First-principles data

- triclinic nickel(II) metavanadate, element: Ni: PBEsol+U+V mean linear-response U 8.90 eV, mean linear-response V (metal–ligand) 1.25 eV, d-orbital contribution to the valence band maximum from PBEsol+U+V 10 %
- InV$_{2}$O$_{6}$ (No. 12), element: V: PBEsol+U+V mean linear-response U 6.80 eV, mean linear-response V (metal–ligand) 1.33 eV, d-orbital contribution to the valence band maximum from PBEsol+U+V 32 %
- CuMn2(PO4)3 (P-1), element: Mn: PBEsol+U+V mean linear-response U 7.85 eV, mean linear-response V (metal–ligand) 1.48 eV, d-orbital contribution to the valence band maximum from PBEsol+U+V 4 %
- Fe$_{13}$Ti$_{7}$O$_{30}$ (No. 1), element: Fe: PBEsol+U+V mean linear-response U 7.04 eV, mean linear-response V (metal–ligand) 1.03 eV, d-orbital contribution to the valence band maximum from PBEsol+U+V 45 %